First-principles data

| Crystal | System | Method | Remark | Ground-state Bader charge of Cu [e] | Cu Bader charge (core-hole state, incl. hole charge) [e] |
|---|---|---|---|---|---|
| bare Cu(110) slab | surface Cu atom (bonded to H and 7 Cu, and to Si of the adsorbate; 0.1 Å above the adsorbate-free surface's top heavy atom; one of 2 alike) beside the adsorbed product of the step SiH2Cl2 → SiH2Cl* + Cl*, adsorbed at an areal density of 0.93/nm² | r²SCAN on r²SCAN+rVV10 geometries | the product may have lower forms | 0.06 | 0.54 |